Simulation summary

Ga$_4$As$_3$P in P-43m, silicon substituting for phosphorus, 1-in-4 replacement by DFT (PBE) (remark: doubtful) -> substitutional energy 1.34 eV
Ga$_3$AlAs$_4$ in P3m1, silicon substituting for aluminum, 1-in-4 replacement by DFT (PBE) -> substitutional energy 1.54 eV
PdTa2S3Se3, P substituting for Se (site 1 of 3) in a sheet, 1 in 9 by DFT (PBE) -> substitutional energy 1.22 eV
Ti4BNS2 in P-3m1, oxygen incorporated on the nitrogen sublattice, 1 out of 4 by DFT (PBE) (remark: doubtful: it includes the strain energy of another functional's geometry) -> substitutional energy -0.91 eV
Mo$_2$S$_3$Te in P3m1, rhenium substituting for molybdenum (next to 6 S), 1-in-8 replacement by PW91 (remark: doubtful: it includes the strain energy of another functional's geometry) -> substitutional energy 1.82 eV
body-centered cubic niobium, substitutional vanadium dopant, 1-in-32 replacement by PET-OMat-S (machine-learned potential) -> substitutional energy 0.28 eV
PdCoSi$_4$ in P4/mmm, iron substituting for palladium, 1-in-4 replacement by PET-OMat-S (machine-learned potential) -> substitutional energy -0.11 eV
TaMoCo$_3$Ni$_3$ in Amm2, titanium substituting for tantalum, 1-in-4 replacement by DFT (PBEsol) -> substitutional energy -0.36 eV
BaHfAl$_4$ in F-43m, tantalum substituting for hafnium, 1-in-4 replacement by DFT (PBE) -> substitutional energy 1.36 eV
C15 SrPt$_2$, yttrium substituting for strontium, 1-in-8 replacement by DFT (r2SCAN) -> substitutional energy -0.54 eV
GdB$_3$O$_6$ (gadolinium metaborate) in C2/c, yttrium substituting for gadolinium, 1-in-4 replacement by LAK (remark: doubtful: it includes the strain energy of another functional's geometry) -> substitutional energy -0.27 eV
Sc2InAl3N6 in P31m, C substituting for N (next to 3 Al and 1 In), 1 in 18 by MACE-MPA-0 (machine-learned potential) -> substitutional energy 2.82 eV
In$_2$BrI in Amm2, selenium substituting for bromine, 1-in-6 replacement by revPBE (remark: doubtful: it relaxed to a cell whose proportions differ from the given one's by over 8%) -> substitutional energy 1.34 eV
ZnCd$_3$O$_4$ in P-43m, magnesium substituting for zinc, 1-in-4 replacement by DFT (PBE) -> substitutional energy -2.45 eV
Rh$_2$Sn in Pnma, gallium substituting for tin, 1-in-8 replacement by DFT (PBEsol) -> substitutional energy -0.15 eV
SbNiO3 in R3, Cl substituting for O (site 2 of 2), 1 in 24 by DFT (r2SCAN) (remark: doubtful: it includes the strain energy of another functional's geometry) -> substitutional energy 2.82 eV
Hf$_3$CN$_2$ in P-3m1, oxygen substituting for carbon, 1-in-4 replacement by vdW-DF-C09 (remark: doubtful: it includes the strain energy of another functional's geometry) -> substitutional energy -3.23 eV
Zr2Rh2BiSb in R3m, Se substituting for Bi, 1 in 4 by DFT (LDA) (remark: doubtful: it includes the strain energy of another functional's geometry) -> substitutional energy 0.37 eV
TiMoC in P3m1, S substituting for C, 1 in 9 by MACE-MPA-0 (machine-learned potential) -> substitutional energy 1.02 eV
Cd$_5$BeS$_3$Se$_3$ in P3m1, chlorine substituting for sulfur (site 1 of 3), 1-in-12 replacement by DFT (r2SCAN) (remark: doubtful) -> substitutional energy 0.79 eV
Mo$_3$InSe$_3$ in P6$_3$/m, gallium substituting for indium, 1-in-4 replacement by RPBE (remark: doubtful: it includes the strain energy of another functional's geometry) -> substitutional energy 0.37 eV
NiAs-type palladium antimonide, zinc substituting for palladium, 1-in-16 replacement by optB86b-vdW (remark: doubtful: it includes the strain energy of another functional's geometry) -> substitutional energy 0.80 eV
Ga$_2$AlAsSb$_2$ in P2$_1$, zinc substituting for gallium (next to 4 Sb), 1-in-8 replacement by DFT (PBEsol) -> substitutional energy 0.39 eV
W4Ag in I4/mmm, Au substituting for Ag, 1 in 5 by DFT (PBEsol) -> substitutional energy -0.77 eV